Simulation summary

Compound; Space group; System; Theory; Remark; Density of states N(E) averaged over approximately E_F ± 0.4 eV [states/eV per atom]
Mo₂Ga₂C; P6₃/mmc; oxygen-for-carbon substitution, x_O = 25%; GAM; doubtful: the cells may differ in a second way, such as a distortion that only some of them made, so their differences needn't come from the stated change; 0.473
Y₂Cu₃Si; Pmm2; indium-for-silicon substitution, substitution level 1/4; r2SCAN+SOC; -; 0.543